Computed values

| crystal | theory | remark | n(1550 nm) |
|---|---|---|---|
| amorphous Te-Se-As-Sb (32 at.% Se, 22 at.% As and 12 at.% Sb, balance Te) | r2SCAN with HSE06's shift | a learned potential made the glass | 3.555 |